Calculated properties

Task: estimate the r²SCAN result for Au₂In₂Sb (P-3m1, #164).
Answer: a-axis length 4.455 angstrom, lattice constant c 7.015 angstrom, density 10.26 g/cm^3, mean NN distance 2.813 angstrom, shortest bond length from Au to its first coordination sphere 2.772 angstrom and distance from gold to the furthest atom in its first coordination sphere 2.992 angstrom

Q: What does DFT-LDA give for C₄H₅F₃O₃ (P-1, #2) (at 6 GPa)?
A: The calculated bandgap energy is 4.7 eV.

Task: estimate the GGA-PBEsol result for NiSi2 (Fm-3m) (+1.5% biaxial strain in the (001) plane) (remark: without LO-TO splitting).
Answer: maximum zone-center phonon frequency (no LO-TO splitting) 352 cm⁻¹

Q: What does MVS give for InPd₆Te (P4/mmm, #123)?
A: The density of electronic states g(E) within roughly 0.2 eV on either side of the Fermi level is 0.433 states/eV per atom.

Task: estimate the HSE06+BSE result for neon (Im-3m, #229) (at 1.5 GPa).
Answer: EB of the lowest-lying direct exciton 3.726 eV, energy of the first bright exciton 11.29 eV and refractive index n at 589 nm with electron-hole interaction 1.182
In the lab, Ne (solid, Fm-3m) at ambient pressure shows an exciton binding energy of 4.12 eV (n=1 bulk exciton, J=1/2, gap minus n=1 energy).

Q: What does r²SCAN give for Sn₃CuAg₂ (R-3c, #167)?
A: The a-axis length is 7.469 angstrom, the lattice constant c is 16.13 angstrom, the density is 8.122 g/cm^3 and the mean NN distance is 2.727 angstrom.

Task: estimate the PET-OMat-S (machine-learned potential) result for Ca₃Ga (P4/mmm, #123).
Answer: isotropic shear modulus μ (Hill approximation) 15.47 GPa, modulus of elasticity (Hill average) 38.25 GPa, single-crystal elastic constant C11 48.37 GPa, single-crystal elastic constant C12 17.73 GPa, single-crystal elastic constant C13 14.80 GPa and single-crystal elastic constant C33 31.61 GPa

Task: estimate the r²SCAN result for Sr₃RuO₆ (R-3, #148).
Answer: ΔHf -2.3 eV atom⁻¹

Task: estimate the GGA-PBEsol result for Mn₂BiSb₃ (Fmm2, #42) (on the lattice of Ti2BiSb3).
Answer: density of electronic states g(E) within roughly 0.2 eV on either side of the Fermi level 0.573 states/eV per atom, spin polarization near EF -1.42 % and maximum local spin moment 3.113 μB

Q: What does WC give for MoW2Ge (Ama2)?
A: The calculated bandgap energy is 0.0 eV.

Task: estimate the GFN1-xTB (tight binding) result for Pb₄SnSe₃Te₂ (R3m, #160) (+1.5% biaxial strain in the (11-20) plane, other dimensions held).
Answer: strain energy 7.698 meV per atom and half-trace of the in-plane stress tensor (compression negative) 2.796 GPa

Q: What does PET-MAD-S 1.6 (machine-learned potential) give for CsHgZn₃As₃ (Pmm2, #25)?
A: The min. optical phonon freq. at Γ (imag. as negative) is -54.60 cm⁻¹.